compound; space group; theory; DOS within ~0.2 eV of E_F [states/eV per atom]
NiCo₃Si₄; No. 146; LDA; 0.378